| Formula | System | Functional | Remark | log10 of the site-normalized forward rate constant in s⁻¹ at unit coverages, 200 °C | log10 of the site-normalized forward rate constant in s⁻¹ at unit coverages, 300 °C | log10 of the site-normalized forward rate constant in s⁻¹ at unit coverages, 400 °C |
|---|---|---|---|---|---|---|
| reaction NiCp2* + H* → Ni(Cp)* + CpH* on Ni/Si-terminated NiSi(111) precovered with 2.6 H per nm² | 1.54 nm² cell | harmonic transition-state theory on optB88-vdW//rev-vdW-DF2 | the same calculation in rev-vdW-DF2 missed its lab check on clean surfaces' barriers; the layer rearranges into a higher form than its reference, and a lower one may exist; the path may rise further; the barrier may be too low, as DFT didn't follow the whole path; only an estimate, as no saddle converged; may be too fast, as any rise to the separated fragments isn't counted | 2.8 | 4.6 | 5.8 |
| the reaction Rh(cod)(Cp)* + O* → Rh(cyclo[CCHCHCHCH])(cod)* + OH* on Rh(111) precovered with 7.6 O per nm² | 1.57 nm² cell, cod: 1,5-cyclooctadiene | harmonic transition-state theory on optB88-vdW//rev-vdW-DF2 | the same calculation in rev-vdW-DF2 missed its lab check on clean surfaces' barriers; the layer rearranges into a higher form than its reference, and a lower one may exist; the layer has a lower arrangement that the search missed; the search may have missed a lower arrangement of the layer; may be too fast, as any rise to the separated fragments isn't counted | 6.8 | 7.9 | 8.6 |